Q: What does HSE06 give for SrAg2SiSe2S2 (C2)?
A: The calculated smallest valence-to-conduction band separation at the same k-point is 1.82 eV and the calculated band gap in the presence of spin-orbit coupling is 1.37 eV.